Formula  Space group  System  observed  Functional  Remark  Result
hexagonal Li2SSe  No. 186  -  -  r2SCAN  -  density 2.917 g/cm³; mean distance to the nearest neighbour 2.463 Å; lattice constant a 4.073 Å; lattice constant c 9.897 Å; mean distance from S to its nearest neighbour 2.290 Å; mean distance from Se to its nearest neighbour 2.290 Å
monoclinic AsGe  -  -  -  LDA  -  volume 22 Å³ per atom
Cs2O  -  (11-20) film, about 8 Å thick  -  PBE  -  electron affinity 1.4 eV
trigonal F6HfLi2 (11-20)  No. 162  film 7.5 angstroms in thickness  -  HSE06@PBE  -  ionization potential 9.4 eV
MoO3  -  Mo-site Ta (Ta_Mo) in a sheet, 12.5% Ta doping  -  PBEsol  -  net spin moment of the cell 1 μB; largest spin moment on one atom 0.541 μB
3R-NbS2  -  isolated sheet, 1 ML  -  MACE-MPA-0 (machine-learned potential)  doubtful: it includes the strain energy of another functional's geometry  formation energy -1.0 eV per atom
orthorhombic InN3Y2  No. 71  neutral In vacancy (V_In), 30 atoms per supercell  -  PBE  doubtful: the moment doesn't fit the electron count, so bands are partly filled on this k-mesh  net spin moment of the cell 2.825 μB; largest spin moment on one atom 0.221 μB
orthorhombic MgN2Si (010)  -  film 12.9 angstroms in thickness  -  HSE06@PBE  -  electron affinity 2.1 eV
NbMoW2S3Se5  Pm  -  -  PBE+D3(BJ)  -  formation energy -0.8 eV per atom
In4Se3S  C2/m  -  -  HSE06@PBE  -  calculated band gap 1.2 eV
trirutile-type F6Li2Ti  -  Ti-site Bi (Bi_Ti), sublattice concentration 1/4  -  r2SCAN  -  lattice constant a 4.681 Å; lattice constant c 9.045 Å; mean distance from the doped site to its 6 nearest neighbours 2.123 Å; change in volume per atom 4.436 %
rhombohedral AlGaO6Sc2  No. 146  -  -  LDA  doubtful  hole mass (harmonic mean over directions) 1.984 m_e
B1 CaO  -  -  a = 4.811 Å (fcc, 298 K), density = 3.35 g/cm³ (theoretical (fully dense))  PBE  -  lattice constant a 4.831 Å; density 3.303 g/cm³; mean distance to the nearest neighbour 2.416 Å; shortest distance between two atoms 2.416 Å
orthorhombic HfO8TiV2  No. 21  -  -  PBEsol  doubtful: the cell and its end members may not have kept one structure  energy of mixing from TiVO4 and HfVO4 in the I-4m2 structure 0.195 meV/atom
rhombohedral BiLi2Rh4Zr  No. 166  Rh-site Ag (Ag_Rh) (14-fold site), 25% Ag doping  -  LDA  -  density of states within about 0.4 eV of the Fermi level 0.443 states/eV per atom
S2V  -  neutral vanadium vacancy (Vac_V) in a sheet, 36 atoms per supercell  -  PBEsol  -  work function 5.6 eV